| Compound | Symmetry | Theory | Energy of formation [eV per atom] |
|---|---|---|---|
| AgCuZnSnTe$_4$ | Aem2, orthorhombic | DFT (r2SCAN) | -0.2 |
| BaMnSb$_2$O$_8$ | C2/m, monoclinic | hybrid DFT (HSE06) | -1.6 |